With r2SCAN, we obtain for strontium incorporated on the barium sublattice in BaPtSi3 in I4mm, #107 (1 of 5 replaced) a unit-cell edge length a of 4.411 Å, a lattice parameter c of 10.01 Å, an average bond length at the dopant site (17 nearest neighbors) of 3.341 Å and a volume change per atom of -1.236 %. With PBE, we obtain for germanium incorporated on the antimony sublattice (next to 2 Al and 2 In) in InGaAl2Sb4 in P-4m2, #115 (x_Ge = 3.12%) a unit-cell edge length a of 4.453 Å, a lattice parameter c of 12.65 Å, an average bond length at the dopant site (4 nearest neighbors) of 2.577 Å and a volume change per atom of -0.702 %. With PBE, we obtain for Al4SiO8 in C2/m, #12 a unit-cell edge length a of 11.90 Å, a b of 2.884 Å, a lattice parameter c of 9.116 Å, a ρ of 3.442 g/cc, an average distance from each atom to its closest neighbor of 1.779 Å and a cell angle beta (conventional cell) of 125.5 deg. When Al4SiO8 (2:1 mullite, Pbam) is measured, the density is 3.125 g/cm³ (298 K, X-ray diffraction). Calculations on beta-tin nitride with r2SCAN yield a unit-cell edge length a of 8.855 Å and a lattice parameter c of 3.440 Å.